Simulation summary

At the r2SCAN+rVV10 level, rhombohedral Mo2CrTe4Se2 (space group R3m, rhombohedral) shows a normalized volume derivative of the magnetic moment, (V/M)(dM/dV) of 0.44 and a B of 38.7 GPa.